Sb on Ge's site next to a vacancy of Ge in rutile GeO2 (P42/mnm) (in its lowest form at each charge) was studied in HSE06 (remark: not checked against measurements), where its variation in defect formation energy with Fermi level at the top of the valence band, charge state -3, isotropic volume change of -1.5% equals 314 meV, its variation in defect formation energy with Fermi level at the top of the valence band, charge state -3, isotropic volume change of +1.5% equals -317 meV, its change in defect formation energy at -2% biaxial strain in the (001) plane for charge state -3, with the Fermi level at the VBM equals 741 meV, its change in defect formation energy at +2% biaxial strain in the (001) plane for charge state -3, with the Fermi level at the VBM equals -702 meV, its strain-induced shift in formation energy for the lowest-energy defect orientation, uniaxial stress along [100], -1% strain, q = -3, EF = E_VBM equals 116 meV and its strain-induced shift in formation energy for the lowest-energy defect orientation, uniaxial stress along [100], +1% strain, q = -3, EF = E_VBM equals -85 meV.

CHOH adsorbed on Ru(10-15) precovered with 8.9 O per nm² (1.35 nm² cell) was studied in rev-vdW-DF2 (remark: the search may have missed a lower arrangement of the layer), where its nearest-neighbour C_ads–Ru_surf distance equals 1.96 Å, its C-H bond length of the adsorbed species equals 1.10 Å, its C-O bond length of the adsorbed species equals 1.28 Å and its O-H bond length of the adsorbed species equals 1.03 Å.